{"formula": "Ba2LuTaO6", "sg": "Fm-3m", "xc": "r²SCAN", "elastic constant (C11) [GPa]": 315, "elastic constant (C12) [GPa]": 78.2, "elastic constant (C44) [GPa]": 84.6}
{"formula": "Sc3NiIr2Sn3", "sg": "P-62m", "xc": "r²SCAN", "elastic constant (C11) [GPa]": 250, "elastic constant (C12) [GPa]": 97.7, "elastic constant (C13) [GPa]": 99.4, "elastic constant (C33) [GPa]": 159, "elastic constant (C44) [GPa]": 87.6}
{"formula": "La3Rh2B2N3", "sg": "I4/mmm", "xc": "r²SCAN", "elastic constant (C11) [GPa]": 223, "elastic constant (C12) [GPa]": 130, "elastic constant (C13) [GPa]": 116, "elastic constant (C33) [GPa]": 303, "elastic constant (C44) [GPa]": 69.8, "elastic constant (C66) [GPa]": 103}
{"formula": "MnFeTi2O6", "sg": "P1", "xc": "r²SCAN+U", "elastic constant (C45) [GPa]": 0.0, "elastic constant (C46) [GPa]": 5.7, "elastic constant (C56) [GPa]": -6.8}
{"formula": "olivine LiCoAsO4", "xc": "r²SCAN+U", "elastic constant (C11) [GPa]": 147, "elastic constant (C12) [GPa]": 64.8, "elastic constant (C13) [GPa]": 55.3, "elastic constant (C22) [GPa]": 171, "elastic constant (C23) [GPa]": 43.5, "elastic constant (C33) [GPa]": 197}
{"formula": "Y3FeB7", "sg": "Cmcm", "xc": "r²SCAN", "elastic constant (C11) [GPa]": 346, "elastic constant (C12) [GPa]": 82.0, "elastic constant (C13) [GPa]": 78.6, "elastic constant (C22) [GPa]": 331, "elastic constant (C23) [GPa]": 78.1, "elastic constant (C33) [GPa]": 369}
{"formula": "La3Cu4Ge2", "sg": "C2/m", "xc": "r²SCAN", "elastic constant (C11) [GPa]": 117, "elastic constant (C12) [GPa]": 55.2, "elastic constant (C13) [GPa]": 58.3, "elastic constant (C22) [GPa]": 148, "elastic constant (C23) [GPa]": 52.7, "elastic constant (C33) [GPa]": 119}
{"formula": "Ag2Ga2GeO6", "sg": "C2/m", "xc": "r²SCAN", "elastic constant (C46) [GPa]": 1.2}